{"formula": "inverse Heusler Fe₂NiSi", "xc": "DFT-PBEsol", "atomic volume [Å^3/atom]": 11}
{"formula": "In₃GaO₆", "sg": "No. 146", "xc": "PET-OMAD-S (machine-learned potential)", "atomic volume [Å^3/atom]": 12}